First-principles data

Task: estimate the DFT-HSE06 result for N on O's site next to N on O's site in rutile SnO2 (space group P42/mnm) (charge -1, spin 1/2, about Cs symmetry, nucleus: Sn with 1 N at 2.01 Å and 5 O at 2.09 to 2.10 Å, 3.57 Å from the atom with the most spin) (remark: the isotropic part lacks core polarization).
Answer: ¹¹⁹Sn isotropic hyperfine parameter 22.8 MHz and anisotropic ¹¹⁹Sn hyperfine coupling constant b (A∥ = a + 2b) 0.64 MHz